{"formula": "Co3NiSi2", "sg": "Pmn2_1, No. 31", "xc": "PBEsol+DMFT", "maximum dynamically screened moment of a d shell in the paramagnetic state [μB]": 0.320, "maximum instantaneous local moment of a d shell [μB]": 1.407}
{"formula": "VHf2S6", "sg": "P-31m, No. 162", "xc": "PBEsol+DMFT", "maximum dynamically screened moment of a d shell in the paramagnetic state [μB]": 1.059, "maximum instantaneous local moment of a d shell [μB]": 1.912, "mass enhancement factor": 1.965}
{"formula": "Co4PdNi3", "sg": "C2/m", "xc": "PBEsol+DMFT", "maximum dynamically screened moment of a d shell in the paramagnetic state [μB]": 1.171, "maximum instantaneous local moment of a d shell [μB]": 1.733}
{"formula": "Ti5Nb3N8", "sg": "P-1, No. 2", "xc": "PBEsol+DMFT", "maximum dynamically screened moment of a d shell in the paramagnetic state [μB]": 0.116, "maximum instantaneous local moment of a d shell [μB]": 1.592}
{"formula": "Sc2Ni6B", "sg": "Fm-3m", "case": "(111) surface, 4.3 Å film", "xc": "PBEsol+DMFT", "maximum dynamically screened moment of a d shell in the paramagnetic state [μB]": 0.030, "maximum instantaneous local moment of a d shell [μB]": 0.994, "mass enhancement factor": 1.169}
{"formula": "ZrMoSi(100)", "sg": "Pnma, No. 62", "case": "3.5 Å film", "xc": "PBEsol+DMFT", "maximum dynamically screened moment of a d shell in the paramagnetic state [μB]": 0.139, "maximum instantaneous local moment of a d shell [μB]": 1.792, "mass enhancement factor": 1.069}
{"formula": "Na2MnSiSe4", "sg": "P-4, No. 81", "xc": "PBEsol+DMFT", "maximum dynamically screened moment of a d shell in the paramagnetic state [μB]": 4.791, "maximum instantaneous local moment of a d shell [μB]": 4.813}
{"formula": "rutile VO2", "sg": "P42/mnm", "xc": "PBEsol+DMFT", "maximum dynamically screened moment of a d shell in the paramagnetic state [μB]": 0.648, "maximum instantaneous local moment of a d shell [μB]": 1.572, "mass enhancement factor": 2.034}
{"formula": "RbNbAsO5Cl", "sg": "P4/nmm, No. 129", "case": "V_Cl^0, 36-atom cell", "xc": "PBEsol+DMFT", "maximum dynamically screened moment of a d shell in the paramagnetic state [μB]": 0.946, "maximum instantaneous local moment of a d shell [μB]": 1.589}
{"formula": "BaSr2RhO5", "sg": "Immm, No. 71", "xc": "PBEsol+DMFT", "maximum dynamically screened moment of a d shell in the paramagnetic state [μB]": 0.509, "maximum instantaneous local moment of a d shell [μB]": 1.387}
{"formula": "Cr23C6", "sg": "Fm-3m", "xc": "PBEsol+DMFT", "maximum dynamically screened moment of a d shell in the paramagnetic state [μB]": 0.462, "maximum instantaneous local moment of a d shell [μB]": 2.077}
{"formula": "Pt3PdNi4", "sg": "P4mm, No. 99", "case": "Cu_Ni (site 2 of 4), 25% Cu", "xc": "PBEsol+DMFT", "maximum dynamically screened moment of a d shell in the paramagnetic state [μB]": 0.523, "maximum instantaneous local moment of a d shell [μB]": 1.065}
{"formula": "Mn2Au9Ag", "sg": "P4/mmm, No. 123", "xc": "PBEsol+DMFT", "remark": "not the ground state", "maximum dynamically screened moment of a d shell in the paramagnetic state [μB]": 3.900, "maximum instantaneous local moment of a d shell [μB]": 3.972}
{"formula": "TiNi4P2", "sg": "P4_2/mnm, No. 136", "xc": "PBEsol+DMFT", "maximum dynamically screened moment of a d shell in the paramagnetic state [μB]": 0.226, "maximum instantaneous local moment of a d shell [μB]": 1.632}
{"formula": "GdCuO3", "sg": "R-3c, No. 167", "case": "Zn_Cu, 1 in 8", "xc": "PBEsol+DMFT", "maximum dynamically screened moment of a d shell in the paramagnetic state [μB]": 0.151, "maximum instantaneous local moment of a d shell [μB]": 0.947}
{"formula": "Ir4Pt4CuNi5", "sg": "P-1", "xc": "PBEsol+DMFT", "maximum dynamically screened moment of a d shell in the paramagnetic state [μB]": 0.338, "maximum instantaneous local moment of a d shell [μB]": 1.063, "mass enhancement factor": 1.383}
{"formula": "KVS2O8", "sg": "R-3, No. 148", "xc": "PBEsol+DMFT", "maximum dynamically screened moment of a d shell in the paramagnetic state [μB]": 1.965, "maximum instantaneous local moment of a d shell [μB]": 2.148}
{"formula": "Mg5RhAg", "sg": "P4/mmm, No. 123", "case": "Pb_Ag, 1 in 4", "xc": "PBEsol+DMFT", "maximum dynamically screened moment of a d shell in the paramagnetic state [μB]": 0.020, "maximum instantaneous local moment of a d shell [μB]": 0.839}
{"formula": "SrCaMnSe3", "sg": "Cmcm, No. 63", "case": "P_Se (6-fold site), 1 in 18", "xc": "PBEsol+DMFT", "remark": "not the ground state", "maximum dynamically screened moment of a d shell in the paramagnetic state [μB]": 4.734, "maximum instantaneous local moment of a d shell [μB]": 4.762}
{"formula": "V2W3C2N3", "sg": "P3m1, No. 156", "case": "Sb_W (site 3 of 3), 1 in 12", "xc": "PBEsol+DMFT", "maximum dynamically screened moment of a d shell in the paramagnetic state [μB]": 0.110, "maximum instantaneous local moment of a d shell [μB]": 1.714}
{"formula": "orthorhombic Cu2GeSe3", "sg": "Imm2", "case": "Co substituting for Cu, 10% Co", "xc": "PBEsol+DMFT", "maximum dynamically screened moment of a d shell in the paramagnetic state [μB]": 1.859, "maximum instantaneous local moment of a d shell [μB]": 1.983}
{"formula": "Y2Fe3Al", "sg": "R-3m", "case": "neutral O interstitial, 24-atom cell", "xc": "PBEsol+DMFT", "maximum dynamically screened moment of a d shell in the paramagnetic state [μB]": 1.561, "maximum instantaneous local moment of a d shell [μB]": 2.270}
{"formula": "Ta2CoSi2", "sg": "Immm, No. 71", "xc": "PBEsol+DMFT", "maximum dynamically screened moment of a d shell in the paramagnetic state [μB]": 0.150, "maximum instantaneous local moment of a d shell [μB]": 1.353, "mass enhancement factor": 1.174}
{"formula": "Mn4SnO8", "sg": "C2/m, No. 12", "xc": "PBEsol+DMFT", "remark": "not the ground state", "maximum dynamically screened moment of a d shell in the paramagnetic state [μB]": 3.911, "maximum instantaneous local moment of a d shell [μB]": 3.991}